Simulation summary

At the HISS level, Sn substituting for Mg in Ba$_{2}$MgRuO$_{6}$ (space group Fm-3m) (site fraction 1/4) (remark: not the ground state) shows a net spin moment of the cell of 10 μB and a largest spin moment on one atom of 1.862 μB.